{"formula": "gaseous TeCl3", "case": "name: tellurium trichloride", "xc": "G0W0@ωB97X-D3(BJ)//ωB97X-D3(BJ)", "remark": "not checked against measurements", "BE of occupied level 13 (levels counted from the highest, degeneracies grouped) [eV]": 20.1, "BE of occupied level 14 (levels counted from the highest, degeneracies grouped) [eV]": 20.8, "BE of occupied level 15 (levels counted from the highest, degeneracies grouped) [eV]": 24.8, "BE of occupied level 16 (levels counted from the highest, degeneracies grouped) [eV]": 26.7}
{"formula": "the gas-phase ligand exchange SnHCl3 + BH3 → SnH2Cl2 + BH2Cl", "xc": "r2SCAN-D4//ωB97X-D3(BJ)", "remark": "not checked against measurements", "Δ‡H at 298 K (singlet PES, referenced to separated reactants) [kJ mol⁻¹]": -14.5}
{"formula": "fluorinated (110) surface of rutile SnO₂ bearing 9.3 F atoms per nm²", "case": "reaction Sn(dmae)2* + 2 F* → Sn vacancy + SnF2(dmae)2(g) (dmae = 2-dimethylaminoethoxide) at a top Sn atom (originally bonded to 5 O and 1 F), 1.29 nm² surface cell", "xc": "HSE06-D3(BJ)//r2SCAN+rVV10", "remark": "not checked against measurements; a ligand is more a radical than an anion; a state may be metastable; its electronic state is in doubt; sensitive to the slab's thickness", "E_des of the etch product [eV]": 3.12}
{"formula": "wurtzite AlN", "sg": "P63mc", "case": "Si on Al's site next to interstitial N, charge 0, Cs symmetry, local vibrational mode: the highest of 2, an asymmetric N-N-Si stretch", "xc": "r2SCAN", "harmonic ¹⁴N → ¹⁵N isotope shift for the defect N atom [cm-1]": -26.6, "harmonic vibrational frequency shift on substituting ³⁰Si for the defect's ²⁸Si [cm-1]": -4.0, "change in harmonic vibrational wavenumber when one ¹⁴N lying 1.48 Å from the defect's nitrogen is replaced by ¹⁵N [cm-1]": -8.5}
{"formula": "m-ZrO₂", "case": "C_{O}–Si_{Zr}, charge +3, spin 1/2, on the O site with 3 Zr at a mean 2.09 Å, about C1 symmetry, nucleus: Zr with 7 O at 2.03 to 2.35 Å, 3.37 Å from the atom with the most spin", "xc": "HSE06", "e²qQ/h (⁹¹Zr) [MHz]": -35.7, "asymmetry of the EFG tensor": 0.62, "atomic spin population (Voronoi partitioning) [electrons]": 0.010, "local s-channel spin population (PAW-sphere projection) [electrons]": 0.002, "d contribution to the site's PAW-sphere spin magnetisation [electrons]": 0.006}
{"formula": "tantalum nitride Ta₄N₃", "sg": "I4/mmm", "case": "Gaᵢ, vacancy-ordered rock-salt structure", "xc": "optB86b-vdW on r2SCAN geometries", "remark": "not checked against measurements", "heat of solution of Ga from bulk gallium [eV]": 4.35}
{"formula": "the reaction H2* → 2 H* on Rh(211) precovered with 2.2 (Cp) per nm²", "case": "1.78 nm² cell", "xc": "RPBE//rev-vdW-DF2", "remark": "the layer rearranges into a higher form than its reference, and a lower one may exist; it may split as it lands", "activation barrier relative to the adsorbed reactant [eV]": 0.88}
{"formula": "zircon-type HfSiO₄", "case": "Ti_{Hf}, charge -1, spin 1/2, about D2d symmetry, nucleus: O with 1 Si at 1.61 Å, 1 Hf at 2.08 Å and 1 Ti at 2.27 Å, 2.27 Å from the atom with the most spin, mean of 4 alike", "xc": "DD-PBE0 on HSE06 geometries", "¹⁷O hyperfine coupling (Axx + Ayy + Azz)/3 [MHz]": 1.86, "uniaxial hyperfine constant b of the oxygen-17 nucleus (A∥ = a + 2b) [MHz]": -0.39, "e²qQ/h for ¹⁷O [MHz]": -2.94, "atomic spin population (Voronoi partitioning) [electrons]": -0.001}
{"formula": "Si on Ta's site in a stack of amorphous Ta2O5 between TiN(001) electrodes with 5.2 more O per nm²", "case": "2.7 Å from the electrode's outer plane at interface 1, at a site bonded to 1 N + 6 O, 8.6×10¹³ per cm²", "xc": "LAK", "remark": "one site in one model; not checked against measurements", "formation energy at the electrode's Fermi level (against Si and bcc Ta) [eV]": 2.05}
{"formula": "bare CoSi2(111), ending in a Si-Co-Si trilayer", "case": "surface Co atom (bonded to 7 Si, and to Br of the adsorbate; 0.5 Å below the adsorbate-free surface's top heavy atom; one of 2 alike) beside reacted SiBr4 (split into Br2Si (on Co and Si) and 2 × Br (on Co and Si)), coverage 0.91 per nm²", "xc": "r2SCAN on r2SCAN+rVV10 geometries", "remark": "other products may be lower", "net Bader charge of the cobalt atom in the ground state [e]": -0.89, "final-state Bader charge of Co, including the core-hole charge [e]": -0.62, "difference between the highest and lowest initial-state Co 2p3/2 shifts of like atoms [eV]": 0.07}
{"formula": "carbon substituting for oxygen together with added hydrogen near the amorphous Al₂O₃/amorphous InGaZn₄O₇ interface", "case": "6.6 Å deep in a-InGaZn₄O₇, measured from interface 1", "xc": "HSE06", "remark": "one site in one model; the glass itself may hold the carrier; the passivant doesn't stay bonded at the defect; includes a wider rearrangement of the stack; this method missed its lab check", "defect level (+3/-1) above EV of a-InGaZn₄O₇ [eV]": 2.41}
{"formula": "cobalt silicide CoSi", "sg": "P2₁3", "case": "Sᵢ, competing low-energy geometry with off-lattice host Co, S coordination: 3 Co + 2 Si, d(S–nearest ideal Co site) = 0.85 Å", "xc": "r2SCAN", "q_Bader(S) [e]": -1.34, "QTAIM atomic basin volume of S [Å³]": 14.2}
{"formula": "α-cristobalite SiO₂(101) with a trimethylsiloxy grafting density of 2.4 nm⁻² and 2.4 OH groups per nm²", "case": "band of the antisymmetric Si-C stretch of CH3 bonded to Si (mixed with the rock of CH3 bonded to Si; motion of the slab's own bonds; one mode per cell) at the reacting site before the step O-H* + HfCl4 → O-HfCl3* + HCl, cell area 1.6 nm²", "xc": "rev-vdW-DF2", "remark": "one of several forms of this termination", "average interatomic distance in the bonds that stretch [Å]": 1.869}
{"formula": "α-GaN", "case": "Ca_{Ga}–Si_{Ga}, C1 geometry, q = 0", "xc": "r2SCAN", "average distance between the defect Si atom and 2 neighboring N atoms [Å]": 1.746, "net spin magnetic moment [μB]": 0}
{"formula": "β-PbF2(111)", "case": "ligand transfer F* + SiHCl(CH3)2 → Cl* + SiHF(CH3)2, which hands Cl to a top Pb atom (originally bonded to 7 F), 1.35 nm² cell", "xc": "RPBE//r2SCAN+rVV10", "remark": "not checked against measurements", "adsorption energy E_ads prior to reaction, with negative values for exothermic adsorption [eV]": 0.27}
{"formula": "the gas-phase oxidative addition PtCl2(CO) + PH3 → PtH(PH2)Cl2(CO)", "xc": "transition-state theory with Eckart tunneling on CCSD(T)//ωB97X-D3(BJ)", "remark": "the same calculation in ωB97M-V missed its lab check on rates; in ωB97M-V at 300 °C it's limited by collisions, so only an upper bound; overstated, as the saddle lies below the reactants; may be far slower at low pressure; the pair may be trapped as a complex; its basis overbinds saddles with such heavy atoms, so the barrier is probably too low", "common logarithm of the high-pressure limiting rate coefficient in cm³ molecule⁻¹ s⁻¹ at 100 °C": -9.4, "common logarithm of the high-pressure limiting rate coefficient in cm³ molecule⁻¹ s⁻¹ at 200 °C": -9.3, "common logarithm of the high-pressure limiting rate coefficient in cm³ molecule⁻¹ s⁻¹ at 300 °C": -9.3, "common logarithm of the high-pressure limiting rate coefficient in cm³ molecule⁻¹ s⁻¹ at 400 °C": -9.3}
{"formula": "regular O atom near the interface of amorphous SiO2 on rutile SnO2(101)", "case": "3.7 Å into the amorphous SiO2 from interface 1, total charge +1, reaction: O-H → H on another O, sought towards the channel's middle", "xc": "HSE06", "remark": "one path at one site in one model; a higher saddle may be missing; not checked against measurements", "reverse barrier [eV]": 1.18}
{"formula": "tungsten carbide WC", "sg": "P6̄m2", "case": "N bound to the W vacancy, N adjacent to 5 W and 1 C, with off-site displacement of host C", "xc": "r2SCAN", "minimum N-W distance [Å]": 2.12, "minimum N-C distance [Å]": 2.75, "N offset from the closest perfect-lattice C position (a vacancy) [Å]": 0.11, "N displacement from the center of the nearest W vacancy [Å]": 2.3}
{"formula": "unsupported (001) nanosheet comprising 6 cationic layers of antipolar Pbca-HfO₂", "case": "hkl for a 10.0 × 5.2 × 5.0 Å cell, adsorbate-free, 2 Hf → Y substitution + 1 O vacancy per 52 Å² cell, Y in cation layer 1 from the surface", "xc": "r2SCAN on r2SCAN+rVV10 geometries", "remark": "not checked against measurements", "dopant formation energy with bixbyite Y₂O₃ as source and monoclinic HfO₂ as sink [eV per Y]": -0.257, "vacuum-level offset of the doped film minus that of the undoped film (dopant-side face relative to the opposite face) [eV]": -1.35}
{"formula": "hafnium zirconium oxide HfZrO₄", "sg": "Pc", "case": "Al_{Zr}–Hᵢ, polar orthorhombic phase, Hf and Zr in alternate (001) planes, charge -1, spin 1/2, about C1 symmetry, nucleus: H with 1 O at 0.98 Å and 1 Hf at 2.40 Å, part of the defect, 2.73 Å from the atom with the most spin", "xc": "HSE06", "remark": "this charge is never the stable one", "¹H A-tensor principal component of least magnitude [MHz]": 15.0, "intermediate-magnitude principal value of the ¹H hyperfine tensor [MHz]": 16.3, "¹H principal hyperfine coupling constant (largest in magnitude) [MHz]": 21.8}
{"formula": "gas-phase abstraction Co(EtCp)2 + OH → Co(cyclo[C(CH2CH2)CHCHCHCH])(EtCp) + H2O", "xc": "ωB97X-D3(BJ)", "r_O–H (new bond in product 2) [Å]": 0.96, "O-H Mayer BO (bond formed, product 2)": 1.00, "partial atomic charge of oxygen in the second product (Hirshfeld method) [e]": -0.33}
{"formula": "gaseous MoOI2", "case": "name: diiodooxomolybdenum", "xc": "G0W0@ωB97X-D3(BJ)//ωB97X-D3(BJ)", "remark": "not checked against measurements", "BE of occupied level 7 (levels counted from the highest, degeneracies grouped) [eV]": 11.0, "BE of occupied level 8 (levels counted from the highest, degeneracies grouped) [eV]": 11.5, "BE of occupied level 9 (levels counted from the highest, degeneracies grouped) [eV]": 11.9, "BE of occupied level 10 (levels counted from the highest, degeneracies grouped) [eV]": 12.2, "BE of occupied level 11 (levels counted from the highest, degeneracies grouped) [eV]": 14.4, "BE of occupied level 12 (levels counted from the highest, degeneracies grouped) [eV]": 14.5}
{"formula": "bare Ru(0001)", "case": "band of the C-H stretch of CH3 bonded to N (the higher in wavenumber of 2 such; 2 modes per cell) at the reacting site before the step NMe2* → NMe* + CH3* (earlier: NMe2 is adsorbed alone), 1.0 nm² cell", "xc": "rev-vdW-DF2", "average interatomic distance in the bonds that stretch [Å]": 1.108}
{"formula": "hydroxylated α-Al₂O₃(0001) (15.3 bridging OH/nm²)", "case": "band of the rock of CH3 bonded to Si (mixed with the antisymmetric Si-C stretch of CH3 bonded to Si; the 3rd highest in wavenumber of 3 such; 2 modes per cell) at the reacting site before the step O-SiMe3* + TiCl4 → O-TiCl3* + SiMe3Cl (earlier: SiMe3(NMe2) binds at O-H and loses NMe2 as HNMe2), cell area 1.4 nm²", "xc": "r2SCAN+rVV10", "assigned motion's contribution to the vibrational band [%]": 48}
{"formula": "rs-AlN with 8.33 cation% Fe", "case": "relaxed lattice parameters and positions (zero stress), one Al₄₄Fe₄N₄₈ SQS, no configurational averaging", "xc": "r2SCAN+rVV10", "remark": "an electronic state is unsure", "volume per cation [Å³]": 16.68, "overall spin moment of the cell obtained from a parallel-spin initial guess [μB]": 16}
{"formula": "the reaction Cu(CH3CH(CH2)CH3)* → Cu* + CH3CH(CH2)CH3* on Al/Cu-terminated η2-CuAl(001) (axes b < c < a)", "xc": "r2SCAN+rVV10//rev-vdW-DF2", "remark": "this method puts whole depositions too far uphill", "energy change of the surface reaction, each species adsorbed on its own [eV]": 0.28}
{"formula": "gas-phase protolysis WHCp2F + HF → WCp2F2 + H2", "xc": "PBE0-D3(BJ)//ωB97X-D3(BJ)", "remark": "the same calculation in ωB97M-V missed its lab check on transition metals' reaction enthalpies", "molar reaction enthalpy ΔrH at T = 298 K [kJ mol⁻¹]": -21.3}
{"formula": "Mo at the Σ27 (115)[11̄0] symmetric tilt grain boundary of fcc Cu", "case": "Cu-site substitution, solute areal density 3.01 nm⁻²", "xc": "LAK + Landauer transport", "remark": "the same calculation in r2SCAN missed its lab check on pure metals' clean boundaries; may depend on the cell's size; may not be converged", "solute-induced increase in specific grain boundary resistance [fΩ m²]": 0.389, "resistance-area product [fΩ m²]": 0.513, "average reflection probability R [%]": 36.6, "ballistic Landauer conductance per unit area [×10¹⁵ S/m²]": 0.7141}
{"formula": "adlayer of NO on Al-terminated D023-ZrAl₃(110)", "case": "surface cell area 1.47 nm²", "xc": "optB88-vdW//rev-vdW-DF2", "remark": "not checked against measurements; the surface itself rearranges; at best metastable in rev-vdW-DF2; lies above a mixture of thinner and denser layers in rev-vdW-DF2", "average adsorption energy per adsorbate at a coverage of 6.8 nm⁻² (negative if bound) [eV]": -2.71}
{"formula": "substitutional indium (In_Hf) near the interface in an amorphous HfO₂-on-In₂O₃ stack, both layers amorphous", "case": "d = 1.3 Å from interface 1 into a-HfO₂, local coordination 6 × O", "xc": "HSE06", "remark": "one site in one model; this method missed its lab check", "isotropic hyperfine coupling constant A_iso of the 17O nucleus with the most spin density, charge state 0 [MHz]": -67.7}
{"formula": "a-InZnO (In:Zn = 1:2)", "case": "O atom (bonded to 1 In and 3 Zn; 3.02 Å from the defect) at an O vacancy holding two H (charge +2; as one H on metal and a hydroxyl; the missing O was bonded to 2 In and 2 Zn; nearest metals Zn at 1.9 Å, In at 2.4 Å, Zn at 2.7 Å, In at 2.7 Å and Zn at 3.1 Å)", "xc": "LAK on r2SCAN geometries", "remark": "such values missed their lab check; a learned potential made the glass", "NQCC C_Q for ¹⁷O [MHz]": 2.17}
{"formula": "amorphous In-Ga-Zn-O (In:Ga:Zn = 2:1:3)", "case": "Zn atom (bonded to 4 O; 3.69 Å from the defect) at an O vacancy (charge 0; the missing O was bonded to 1 In and 3 Zn; nearest metals In at 1.4 Å, Zn at 1.9 Å, Zn at 2.0 Å, Zn at 2.2 Å and Zn at 3.2 Å)", "xc": "HSE06 on r2SCAN geometries", "remark": "such values missed their lab check; a learned potential made the glass", "electric quadrupole interaction constant C_Q(⁶⁷Zn) [MHz]": 25.8}